[r2SCAN] Si: silicon with 1 C, 1 O, 1 Si and 1 H added, structure 779ead: relative energy (starting structure = 0) = -4.06 eV
[PBE] cubic PdAuCd2 [Fm-3m]: average volume per atom = 18.4 A^3/atom